Calculated properties

crystal & method & remark & thermodynamic energy threshold E$_{thr}$ at 0 K [eV] \\
\hline
electron-impact fragmentation of Hf(SiH$_{3}$)Cl$_{3}$ gas into the cation Hf(SiH$_{3}$)Cl$_{2}$⁺ and the atomic anion Cl⁻ & CCSD(T)//ωB97X-D3(BJ) & not checked against measurements & 9.23 \\
the gas-phase dissociative ionization e⁻ + SbI3 → SbI2⁺ + I + 2 e⁻ & CCSD(T)//ωB97X-D3(BJ) & not checked against measurements & 9.72 \\
electron-induced dipolar dissociation (DD) of an isolated AlI molecule into Al⁺ and I⁻ & CCSD(T)//ωB97X-D3(BJ) & not checked against measurements & 6.65 \\
gas-phase dissociative ionization e⁻ + SnH(OMe)3 → Sn(OMe)3 + H⁺ + 2 e⁻ & PBE0-D3(BJ)//ωB97X-D3(BJ) & not checked against measurements & 16.45 \\